compound	space group	functional	result
Ba$_2$CF$_2$N$_2$	P$\bar{3}$m1	r²SCAN	energy separation ΔE to the next valence band 0.00 eV
InY$_2$Zn	Fm$\bar{3}$m	r²SCAN	interband ε$_2$ at 0.5 eV 19; interband ε$_2$ at 0.75 eV 12; interband ε$_2$ at 1 eV 20; interband ε$_2$ at 1.25 eV 31; interband ε$_2$ at 1.5 eV 30; interband ε$_2$ at 2 eV 22
N$_2$SiSr	P2$_1$/c	r²SCAN	V$_{zz}$ at the Sr nucleus -9.23 ×10²¹ V/m²; η$_Q$(Sr) 0.92; magnitude of the Sr quadrupole coupling constant 68.1 MHz; highest zero-field quadrupole resonance frequency of the Sr nuclei 10.5 MHz; V$_{zz}$ at the Si nucleus 1.91 ×10²¹ V/m²; η$_Q$(Si) 0.11
ZrS2I2	P-1	r2SCAN+rVV10	in-plane electron mass 3.7 m0; electron density-of-states effective mass 5.1 m0; effective density of states in the conduction band at room temperature 2.9e+20 per cm³; energy offset of the second conduction band from the first 0.98 eV; hole effective mass 1.9 m0; in-plane hole effective mass m*$_h$,∥ 2.4 m0
Ga$_3$La$_3$RhSi$_2$	P$\bar{6}$2m	r²SCAN	La-5d N(E$_F$) per eV per La atom 0.47; La-4f N(E$_F$) per eV per La atom 0.054; Rh-4d N(E$_F$) per eV per Rh atom 0.36; Ga-4s N(E$_F$) per eV per Ga atom 0.043; Ga-4p N(E$_F$) per eV per Ga atom 0.20; Si-3p N(E$_F$) per eV per Si atom 0.097
FeNi9Al2	P4/mmm	r²SCAN	d ln M/d ln V 0.66; bulk modulus 204 GPa
Sc3AuAl2	P4/mmm	r²SCAN	avg. Bader vol. (Sc) 12.0 Å3; avg. Bader vol. (Au) 28.6 Å3; avg. Bader vol. (Al) 25.7 Å3
Ce$_3$Na$_3$S$_8$Ti	R$\bar{3}$m	r²SCAN	avg. Bader vol. (Na) 9.5 Å3; avg. Bader vol. (Ce) 20.4 Å3; avg. Bader vol. (Ti) 9.4 Å3; avg. Bader vol. (S) 33.6 Å3